one F atom on free-standing graphene with a divacancy whose 4 rim atoms each carry one H
functional: transition-state theory on RPBE-D3(0) on r2SCAN+rVV10 geometries
remark: not checked against measurements; the highest hop lies on one face, not in the crossing; rough, by a factor of ten or more; no tunnelling
log10 of the rate of crossing the barrier through the sheet in s⁻¹ (from where it lands, 25 °C): -14.7
log10 of the rate of crossing the barrier through the sheet in s⁻¹ (from where it lands, 400 °C): 0.9

one N atom on free-standing graphene with one O_4V_2 centre (a divacancy whose 4 rim atoms are O)
functional: transition-state theory on HSE06-D3(BJ) on r2SCAN+rVV10 geometries
remark: not checked against measurements; bonds of the sheet break open; rough, by a factor of ten or more; no tunnelling
log10 of the rate of crossing the barrier through the sheet in s⁻¹ (from where it lands, 25 °C): -22.5
log10 of the rate of crossing the barrier through the sheet in s⁻¹ (from where it lands, 400 °C): -2.6

one Ar atom on free-standing monolayer 1H-WS2 with a vacancy of one W and three of its S neighbours (cut from the upper face)
functional: transition-state theory on r2SCAN+rVV10
remark: not checked against measurements; the defect has reconstructed, with an atom moved to another site; rough, by a factor of ten or more; no tunnelling
log10 of the rate of crossing the barrier through the sheet in s⁻¹ (per opening, from the gas at 1 bar, 25 °C): -62.2
log10 of the prefactor for crossing the barrier through the sheet in s⁻¹ (per opening, from the gas at 1 bar, 25 °C): 5.7
log10 of the rate of crossing the barrier through the sheet in s⁻¹ (per opening, from the gas at 1 bar, 400 °C): -24.2
log10 of the prefactor for crossing the barrier through the sheet in s⁻¹ (per opening, from the gas at 1 bar, 400 °C): 5.9

one Br atom on free-standing graphene with a divacancy whose 4 rim atoms are replaced by N and O in turn
functional: transition-state theory on rev-vdW-DF2 on r2SCAN+rVV10 geometries
remark: not checked against measurements; bonds of the sheet break open; the atom probably desorbs more easily than it passes; rough, by a factor of ten or more; no tunnelling
log10 of the rate of crossing the barrier through the sheet in s⁻¹ (from where it lands, 25 °C): -39.0
log10 of the rate of crossing the barrier through the sheet in s⁻¹ (from where it lands, 400 °C): -11.0